DFT results

Q: What does SCAN give for the lutetium scandium titanium oxide LuScTi2O7 [C2/m] (remark: doubtful: it includes the strain energy of another functional's geometry)?
A: The ΔE vs. C2 order is -2.199 meV/atom.

Q: What does GGA-PBE give for Nb4AsP3 [Cm] (remark: doubtful: it includes the strain energy of another functional's geometry)?
A: The ΔE vs. C2 order is -6.287 meV/atom.

Q: What does WC give for TaNb3P4 [Cc] (Cc order with 50% unlike pairs) (remark: doubtful: it includes the strain energy of another functional's geometry)?
A: The ΔE vs. C2 order is 0.166 meV/atom.

Q: What does AM05 give for InScSi2O7 [C2/m] (remark: doubtful: it includes the strain energy of another functional's geometry)?
A: The ΔE vs. C2 order is -1.626 meV/atom.

Task: estimate the SCAN result for the lithium tantalum niobium oxide Li2TaNbO6 [C2/m] (remark: doubtful: it includes the strain energy of another functional's geometry).
Answer: ΔE vs. C2 order -0.116 meV/atom

Task: estimate the PET-OMAD-S (machine-learned potential) result for InGaAs2 [P1].
Answer: ΔE vs. C2 order 0.329 meV/atom

Task: estimate the LAK result for the tantalum niobium phosphide TaNbP2 [Pc] (Pc order with 75% unlike pairs) (remark: doubtful: it includes the strain energy of another functional's geometry).
Answer: ΔE vs. C2 order 0.147 meV/atom

Q: What does GGA-PBEsol give for the scandium indium gallium nitride Sc3InGa2N6 [C2/m] (C2/m order with 53% unlike pairs)?
A: The ΔE vs. C2 order is -0.844 meV/atom.

Task: estimate the LDA result for SnGeTe2 [C2/m] (C2/m order) (remark: doubtful: it includes the strain energy of another functional's geometry).
Answer: ΔE vs. C2 order 1.257 meV/atom

Q: What does MACE-MPA-0 (machine-learned potential) give for Ga2Ag2SeS3 [P1] (P1 order with 58% unlike pairs)?
A: The ΔE vs. C2 order is 68.89 meV/atom.

Q: What does optB88-vdW give for Nb3AsP2 [Fdd2]?
A: The ΔE vs. C2 order is 5.251 meV/atom.

Task: estimate the GGA-PBEsol result for ZrHf2CN2 [C2] (Imm2 order) (remark: doubtful: it includes the strain energy of another functional's geometry).
Answer: ΔE vs. C2 order 0.448 meV/atom

Q: What does MACE-MPA-0 (machine-learned potential) give for Ti2SiGe3 [Pc]?
A: The ΔE vs. C2 order is -3.626 meV/atom.

Task: estimate the r²SCAN result for In2CdSe2Te2 [Ama2] (remark: doubtful: it includes the strain energy of another functional's geometry).
Answer: ΔE vs. C2 order 17.70 meV/atom

Task: estimate the r²SCAN+D3(BJ) result for Ga2Al2NP3 [Pm] (remark: doubtful: it includes the strain energy of another functional's geometry).
Answer: ΔE vs. C2 order 1.373 meV/atom